DFT (r2SCAN) predicts that MgAlON (space group Pca21) has a magnetic moment of 0.00 μB/atom.
revTPSS predicts that CeNi6Zn6 (space group Immm, orthorhombic) has a magnetic moment of 0.00 μB/atom.
DFT (r2SCAN) predicts that Fe2Co5 (space group C2/m, monoclinic) has a magnetic moment of 2.18 μB/atom.
DFT (r2SCAN) predicts that nickeline (NiAs) (space group P63/mmc) has a magnetic moment of 0.00 μB/atom.
DFT (r2SCAN) predicts that KInSe2 (space group I4/mcm) has a magnetic moment of 0.00 μB/atom.
hybrid DFT (HSE06) gives wolframite NiWO4 a magnetic moment of 0.00 μB/atom.
DFT (r2SCAN) gives Mg5Se4S (space group R-3m, rhombohedral) a magnetic moment of 0.00 μB/atom.
DFT (r2SCAN) predicts that SbP3O9 (space group Cc, monoclinic) has a magnetic moment of 0.00 μB/atom.